First-principles data

* PtCoWTi (No. 47), point defect Ir_{Pt}, 1 in 8: DFT-r2SCAN density of states within about 0.4 eV of the Fermi energy 0.841 states/eV per atom
* Al3PtCa2 (No. 194), point defect V_{Pt}[0], 36-atom cell: DFT (LDA) density of states within about 0.4 eV of the Fermi energy 0.429 states/eV per atom
* Ga4Pt3IrLa2 (No. 115), point defect V_{La}[0], 30-atom cell: DFT-HSE06 density of states within about 0.4 eV of the Fermi energy 0.445 states/eV per atom
* Ga3Ir2Sc3 (No. 157): r2SCAN+SOC density of states within about 0.4 eV of the Fermi energy 0.580 states/eV per atom
* Tl5AlGa3Hf3 (No. 22): DFT (LDA) density of states within about 0.4 eV of the Fermi energy 0.345 states/eV per atom
* BaMgPdAl (R3m), Pb substituting for Al, 1 in 8: r2SCAN+SOC density of states within about 0.4 eV of the Fermi energy 0.652 states/eV per atom
* TiZr3Hf3N7 (No. 107), point defect C_{N} (site 5 of 7), 7.14% C: mBEEF density of states within about 0.4 eV of the Fermi energy 0.331 states/eV per atom
* PdPtSi2 (No. 26), point defect Ge_{Si} (next to 2 Pd, 4 Pt and 2 Si), 25% Ge: DFT-r2SCAN density of states within about 0.4 eV of the Fermi energy 0.248 states/eV per atom
* GaZr2N (No. 160), point defect V_{Zr}[0] (site 1 of 2), 28-atom cell: DFT-PBEsol density of states within about 0.4 eV of the Fermi energy 0.412 states/eV per atom
* Sn5Sr3 (No. 63), point defect In_{Sn} (11-fold site), 1 in 20: optB88-vdW density of states within about 0.4 eV of the Fermi energy 0.422 states/eV per atom
* Zn2AgMg4Sr (No. 166): DFT (LDA) density of states within about 0.4 eV of the Fermi energy 0.432 states/eV per atom
* Hf2SiGe (P4/mmm): DFT (LDA) density of states within about 0.4 eV of the Fermi energy 0.274 states/eV per atom, isotropic shear modulus μ (Hill approximation) 50.86 GPa, isotropic Young's modulus in the Voigt–Reuss–Hill (VRH) scheme 135.6 GPa, isotropic Poisson ratio (VRH) 0.334, longitudinal acoustic velocity (polycrystalline average) 4.453 km s⁻¹, speed of sound (shear waves, polycrystal) 2.225 km s⁻¹
* monoclinic BiBaO3 (No. 12), point defect C_{O} (3-fold site), 16.7% C: DFT-r2SCAN density of states within about 0.4 eV of the Fermi energy 0.351 states/eV per atom
* AlGa2N2P (No. 156), point defect V_{N}[0] (next to 3 Al and 1 Ga), 24-atom cell: TPSS density of states within about 0.4 eV of the Fermi energy 0.172 states/eV per atom
* InPd2Hf (No. 123), point defect In_{Pd}[0], 32-atom cell: DFT-HSE06 density of states within about 0.4 eV of the Fermi energy 0.287 states/eV per atom
* TiV3 (Fm-3m), neutral Ti vacancy, 32-atom cell: DFT (LDA) density of states within about 0.4 eV of the Fermi energy 1.683 states/eV per atom